DFT results

Measurements on Si0.5Ge0.5 (alloy, amorphous) find an optical gap of 1.43 eV (film, hydrogenated a-Si,Ge:H, about 50 at.% Ge, magnetron sputtered, Tauc plot).
Q: What does GFN1-xTB (tight binding) give for SiGe [Pmma, No. 51] (biaxial ε_∥ = -0.5%, (001) plane)?
A: The theoretical band gap is 0.0 eV.

Task: estimate the PBEsol result for 2H-carborundum [P6_3mc, No. 186] (biaxial ε_∥ = -0.75%, (10-10) plane).
Answer: strain energy E_s 2.070 meV atom⁻¹ and half-trace of the in-plane stress tensor (compression negative) -4.248 GPa